Simulation summary

β-Si3N4 (P63/m), B on Si's site next to C on N's site, on the N site with 3 Si neighbours at a mean 1.73 Å, net spin 0 μB at charge 0 and 1 μB at charge -1 by HISS + one-dimensional multiphonon theory with HSE06 coupling (remark: from an extrapolated curve; depends on where the coupling is taken; such values missed their lab check badly, and real capture can be far faster) -> direct multiphonon electron capture cross-section at room temperature, charge state 0 1.1e-14 cm²
diamond cubic silicon, substitutional Ir dopant (Ir_Si), spin state with total moment 0 μB for defect charge +1 and 1 μB for defect charge 0 by HSE06 + one-dimensional multiphonon theory (remark: from an extrapolated curve; other routes probably dominate; such values missed their lab check badly, and real capture can be far faster) -> direct multiphonon electron capture cross-section at room temperature, charge state +1 1.8e-17 cm², direct multiphonon electron capture cross-section at 150 K, charge state +1 2.7e-19 cm², direct multiphonon electron capture cross-section at 450 K, charge state +1 1.4e-16 cm², direct multiphonon rate coefficient for electron capture at room temperature into the defect with initial charge q = +1 3.7e-10 cm³/s, E_a of the electron capture cross section around 300 K, defect initially in charge state +1 0.15 eV
monoclinic hafnium oxide, vacant O site paired with a H interstitial (Va_O–H_i), 4-fold Hf-coordinated O site, mean distance 2.20 Å, total magnetic moment 1 μB for q = 0 and 0 μB for q = -1, metastable configuration for q = 0 by HSE06 + one-dimensional multiphonon theory (remark: one charge is never the lowest (negative U); one vibration describes it poorly; other routes probably dominate; such values missed their lab check badly, and real capture can be far faster) -> direct multiphonon electron capture cross-section at room temperature, charge state 0 4e-18 cm², direct multiphonon electron capture cross-section at 150 K, charge state 0 4.2e-18 cm², direct multiphonon electron capture cross-section at 450 K, charge state 0 4.6e-18 cm², direct multiphonon rate coefficient for electron capture at room temperature into the defect with initial charge q = 0 3.7e-11 cm³/s, E_a of the electron capture cross section around 300 K, defect initially in charge state 0 0.01 eV
ordered Hf0.5Zr0.5O2 (Pc), Mg incorporated on the Hf sublattice paired with a H interstitial (Mg_Hf–H_i), μ_tot(q = 0) = 1 μB, μ_tot(q = -1) = 0 μB, q = -1 in a metastable atomic configuration by DD-r²SCAN + one-dimensional multiphonon theory with HSE06 coupling (remark: one charge is never the lowest (negative U); the host also self-traps holes; from an extrapolated curve; near or past the s-wave limit, so it only shows fast capture; such values missed their lab check badly, and real capture can be far faster) -> σ_p (direct multiphonon, 300 K, q = -1) 4.7e-13 cm²